Computed values

CrMnAc2O6 (space group Cmmm) by r2SCAN+U → net spin moment 0.0 Bohr magnetons per atom
SnCrLaCaO6 (space group Pc) by r2SCAN+U → net spin moment 0.3 Bohr magnetons per atom
MnCrAs (space group F-43m) by r2SCAN → net spin moment 0.0 Bohr magnetons per atom
Ir3Rh3Cr2 (space group P-6m2) by r2SCAN → net spin moment 0.1 Bohr magnetons per atom